Computed values

- (101) face of alpha-cristobalite SiO2 with 2.4 O-bound trimethylsilyl groups and 2.4 OH groups per square nanometre, C atom (in C5H10O2; bonded to 4 C) of reacted tBuCOOH (turned into C6H13O2 (with CH3 from the slab, on Si)), areal coverage of 0.61 per square nanometer: PBEsol ΔSCF on r²SCAN+rVV10 geometries (remark: its lab check passed, but had no case like this; one of several forms of this termination; other products may be lower) C 1s XPS binding energy referred to the vacuum level of the surface before adsorption and calibrated to a single measured peak 290.29 eV
- Ru(0001)-(2×2) with 0.25 ML of O in hcp sites, C atom (bonded to H, 2 C and Co, and to Ru of the surface) of intact adsorbed CoCp2, areal coverage of 0.99 per square nanometer: r²SCAN ΔSCF on r²SCAN+rVV10 geometries (remark: its lab check passed, but had no case like this) C 1s core-electron binding energy (CEBE) from E_F on a scale anchored to one measured line 284.94 eV
- hydroxylated (-111) face of monoclinic-phase HfO2 bearing 2.3 terminal and 2.3 bridging OH groups per square nanometer, C atom (in C5H13O2Si; bonded to 2 H and 2 C) of the adsorbed product of the step O-H* + Si(nPr)(OMe)3 → O-Si(nPr)(OMe)2* + MeOH, areal coverage of 0.76 per square nanometer: r²SCAN ΔSCF on r²SCAN+rVV10 geometries (remark: its lab check passed, but had no case like this; the product may have lower forms) C 1s XPS binding energy referred to the vacuum level of the surface before adsorption and calibrated to a single measured peak 289.69 eV
- bare Mo(110), C atom (in C2H5; bonded to 2 H and C, and to 3 Mo of the surface) of reacted GaEt3 (split into C4H10Ga (on Mo) and C2H5 (on Mo)), coverage 0.89 per nm²: r²SCAN ΔSCF on r²SCAN+rVV10 geometries (remark: its lab check passed, but had no case like this; other products may be lower) C 1s core-electron binding energy (CEBE) from E_F on a scale anchored to one measured line 284.60 eV